Simulation summary

compound & symmetry & case & functional & remark & result & experiment \\
\hline
ordered TiGe0.5Si1.5 & No. 5 & neutral vacancy on the titanium sublattice (next to 2 Ge and 8 Si), 36-atom cell, chemical potentials of the pure elements & GGA-PBEsol & - & defect formation energy 3.83 eV & - \\
TiCrI6 & R3 & sheet, 2 layers & PBE+D3(BJ) & - & cleaving energy 0.29 J/m² & - \\
TlGaSSe & P-6m2 & Pb substituting for Ga, 1 in 8 & rVV10 & - & calculated HOMO-LUMO gap 0.000 eV & - \\
CsCl-type MgPd & Pm-3m & (110) surface, 9.0 Å film & GGA-PBEsol & - & electronic density of states near the Fermi level (within about 0.2 eV) 0.400 states/eV per atom & - \\
chalcopyrite ZnGeAs2 & No. 122 & selenium on the arsenic site, sublattice concentration 1/16 & MACE-MPA-0 (machine-learned potential) & - & substitutional energy -0.14 eV & - \\
NaBi & P4/mmm & (110) surface, 19.2 Å film & GGA-PBEsol & - & electronic density of states near the Fermi level (within about 0.2 eV) 0.485 states/eV per atom & - \\
wurtzite Si0.5Ge0.5 & - & (10-10)-oriented surface, slab thickness 13.5 Å, H-passivated & HSE06@PBE & - & calculated bandgap energy 1.34 eV & Si0.5Ge0.5 (alloy, amorphous): optical gap 1.43 eV (film, hydrogenated a-Si,Ge:H, about 50 at.% Ge, magnetron sputtered, Tauc plot) \\
ordered In0.5Ga0.5S & - & neutral vacancy on the gallium sublattice in a sheet, 36-atom cell, chemical potentials of the pure elements & GGA-PBEsol & - & defect formation energy 2.47 eV & - \\
AlY2Si2 & No. 71 & (100)-oriented surface, 6.1 Å slab & r²SCAN & - & WF 3.65 eV & - \\
BiSb5Se6Te3 & - & sheet & GGA-PBEsol & doubtful: it includes the strain energy of another functional's geometry & enthalpy of formation -0.18 eV atom⁻¹ & - \\
GeSiO4 & Cmmm & (010) surface, 6.1 Å film & GGA-PBE & - & ionisation energy 8.14 eV & - \\
ordered Si0.875Ge0.125 & No. 146 & - & GFN1-xTB (tight binding) & - & electronic density of states near the Fermi level (within about 0.4 eV) 0.208 states/eV per atom; ΔE_mix vs. Ia-3 Si and Ia-3 Ge -52.83 meV/atom & - \\
YAgPb & P-62m & - & r²SCAN & doubtful: the average over energy may be far from the value at the Fermi level itself, and can even change the other way & electronic density of states near the Fermi level (within about 0.4 eV) 0.190 states/eV per atom & - \\
SnGeCSiO8 & Imm2 & - & GGA-PBEsol & - & volume per atom 11.7 Å3/atom & - \\
HfGeTe4 & Cmc21 & neutral Ge interstitial, 36-atom cell, from the pure elements & r2SCAN+rVV10 & doubtful: it includes the strain energy of another functional's geometry & defect formation energy 2.62 eV & - \\
Sn2Ge4Se3Te3 & No. 8 & - & r²SCAN & - & electron band mass 0.16 mₑ & - \\